Calculated properties

Compound & Theory & Remark & Ionic part of the static dielectric constant \\
\hline
amorphous In2O3 & r²SCAN & a learned potential made the glass; sensitive to soft modes & 11.8 \\
amorphous SnO2 & r²SCAN & a learned potential made the glass; not checked against measurements; sensitive to soft modes & 9.5 \\
a-In-Ga-O with an In:Ga atomic ratio of 1:1 & r²SCAN & a learned potential made the glass; sensitive to soft modes & 9.3 \\
a-In-Ge-O with an In:Ge atomic ratio of 5:1 & r²SCAN & a learned potential made the glass; not checked against measurements; sensitive to soft modes & 11.2 \\
amorphous In-Ga-Zn oxide (In:Ga:Zn = 5:1:6) & r²SCAN & a learned potential made the glass; sensitive to soft modes & 9.7 \\
amorphous Al-Sn-Zn-O (Al:Sn:Zn = 1:2:4) & r²SCAN & a learned potential made the glass; not checked against measurements; sensitive to soft modes & 8.9 \\
a-In-Zn-O with an In:Zn atomic ratio of 1:5 & r²SCAN & a learned potential made the glass; sensitive to soft modes & 8.2 \\